Simulation summary

We ran PET-OMat-S (machine-learned potential) on Ru2PtNi2Al5 (P4/mmm) and found that its G_H is 81.24 GPa, its Hill-averaged Young's modulus is 210.9 GPa, its elastic constant C11 is 237.4 GPa, its elastic constant C12 is 146.2 GPa, its elastic constant C13 is 129.6 GPa and its elastic constant C33 is 285.6 GPa.

When TaWCN (Cm) is calculated with MACE-MPA-0 (machine-learned potential), the G_H is 144.5 GPa, the Hill-averaged Young's modulus is 382.4 GPa, the maximum zone-centre vibrational frequency of the computational cell is 562.3 cm-1 and the enthalpy of mixing ΔH_mix from the Pmm2 end members TaWN2 and TaWC2 is 16.82 meV atom⁻¹.

When Co4HfZrSi3Ge (Amm2) is calculated with MACE-MPA-0 (machine-learned potential), the G_H is 91.26 GPa, the Hill-averaged Young's modulus is 234.3 GPa, the maximum zone-centre vibrational frequency of the computational cell is 445.9 cm-1, the enthalpy of mixing ΔH_mix from the Cmmm end members Co4HfZrSi4 and Co4HfZrGe4 is 0.41 meV atom⁻¹, the polycrystalline Poisson's ratio ν (Hill average) is 0.284 and the longitudinal sound speed in the polycrystalline material is 6.155 km s⁻¹.

We ran PET-MAD-S 1.6 (machine-learned potential) on ordered AlAs0.75P0.25 (P-43m) and found that its G_H is 41.69 GPa, its Hill-averaged Young's modulus is 104.4 GPa, its maximum zone-centre vibrational frequency of the computational cell is 394.4 cm-1, its enthalpy of mixing ΔH_mix from the F-43m end members AlP and AlAs is 5.120 meV atom⁻¹, its polycrystalline Poisson's ratio ν (Hill average) is 0.252 and its Vickers hardness predicted by an empirical model is 6.295 GPa.

When Sn2Ge3 (Cm) is calculated with PET-OMat-S (machine-learned potential), the G_H is 29.92 GPa and the Hill-averaged Young's modulus is 73.99 GPa.

When ordered Hg0.2Zn0.8Te (R3m) is calculated with MACE-MPA-0+D3(BJ) (machine-learned potential), the G_H is 17.91 GPa, the Hill-averaged Young's modulus is 47.95 GPa, the elastic constant C11 is 78.86 GPa, the elastic constant C12 is 37.52 GPa, the elastic constant C13 is 31.55 GPa and the elastic constant C33 is 87.57 GPa.

We ran MACE-MPA-0 (machine-learned potential) on ZnCdAl4O8 (F-43m) and found that its G_H is 75.27 GPa, its Hill-averaged Young's modulus is 197.5 GPa, its maximum zone-centre vibrational frequency of the computational cell is 786.7 cm-1, its enthalpy of mixing ΔH_mix from the Fd-3m end members CdAl2O4 and ZnAl2O4 is 10.78 meV atom⁻¹, its polycrystalline Poisson's ratio ν (Hill average) is 0.312 and its longitudinal sound speed in the polycrystalline material is 7.589 km s⁻¹.

When LaY2ScO6 (R3) is calculated with SevenNet-l3i5+D3(BJ) (machine-learned potential), the G_H is 58.81 GPa, the Hill-averaged Young's modulus is 153.7 GPa, the elastic constant C11 is 258.6 GPa, the elastic constant C12 is 129.9 GPa, the elastic constant C13 is 84.67 GPa and the elastic constant C33 is 146.4 GPa.

We ran PET-OMat-S (machine-learned potential) on Hf2ZrW3N6 (P-6) and found that its G_H is 145.7 GPa, its Hill-averaged Young's modulus is 371.9 GPa, its elastic constant C11 is 447.1 GPa, its elastic constant C12 is 217.4 GPa, its elastic constant C13 is 150.5 GPa and its elastic constant C33 is 569.9 GPa.

We ran EAM (force field) on CoNi3Pd4 (R-3m) and found that its G_H is 52.76 GPa, its Hill-averaged Young's modulus is 143.0 GPa, its elastic constant C11 is 249.8 GPa, its elastic constant C12 is 127.8 GPa, its elastic constant C13 is 113.0 GPa and its elastic constant C33 is 271.6 GPa.

We ran PBE+D3 on CuAu-ordered GaSb0.5As0.5 (P-4m2) (remark: doubtful) and found that its G_H is 32.05 GPa, its Hill-averaged Young's modulus is 80.28 GPa, its polycrystalline Poisson's ratio ν (Hill average) is 0.253, its longitudinal sound speed in the polycrystalline material is 4.313 km s⁻¹, its isotropic aggregate V_S is 2.482 km s⁻¹ and its θ_D^el is 274.1 K.

We ran SevenNet-0 (machine-learned potential) on TaW2Mo2 (I4/mmm) and found that its G_H is 26.12 GPa, its Hill-averaged Young's modulus is 75.66 GPa, its elastic constant C11 is 295.3 GPa, its elastic constant C12 is 229.1 GPa, its elastic constant C13 is 215.3 GPa and its elastic constant C33 is 283.2 GPa.